## Pd8Au2Se (Imm2)
r2SCAN results
density of states at the Fermi level with spin-orbit coupling: 0.48 per eV per atom

## SnInPd4Ca2 (P-3m1, #164)
r2SCAN results
density of states at the Fermi level with spin-orbit coupling: 0.45 per eV per atom

## Al3PtIrNiZr3 (P-6, #174)
r2SCAN results
density of states at the Fermi level with spin-orbit coupling: 0.31 per eV per atom
atomisation energy per atom including spin-orbit effects: 5.80 eV per atom

## Mo6W3VNb2 (Immm, #71)
r2SCAN results
density of states at the Fermi level with spin-orbit coupling: 0.45 per eV per atom

## Nb3Ta2 (Fmmm, #69)
r2SCAN results
density of states at the Fermi level with spin-orbit coupling: 1.35 per eV per atom
atomisation energy per atom including spin-orbit effects: 6.82 eV per atom

## Cu3Ta2Ge (P63/mmc, #194)
r2SCAN results
density of states at the Fermi level with spin-orbit coupling: 0.79 per eV per atom

## NbIr5Al4 (P4/mmm)
r2SCAN results
density of states at the Fermi level with spin-orbit coupling: 0.18 per eV per atom
atomisation energy per atom including spin-orbit effects: 6.23 eV per atom

## Sn4PdSe3 (Pm, #6)
r2SCAN+rVV10 results
density of states at the Fermi level with spin-orbit coupling: 0.19 per eV per atom

## Sr2BiSnS5 (Cmc21)
r2SCAN+rVV10 results
density of states at the Fermi level with spin-orbit coupling: 0.19 per eV per atom

## Zn3Au2Ni (P4/mmm, #123)
r2SCAN results
density of states at the Fermi level with spin-orbit coupling: 0.33 per eV per atom

## PdRh4Ta3 (Pmma, #51)
r2SCAN results
density of states at the Fermi level with spin-orbit coupling: 0.69 per eV per atom

## GaTaZr (Fmmm, #69)
r2SCAN results
density of states at the Fermi level with spin-orbit coupling: 0.42 per eV per atom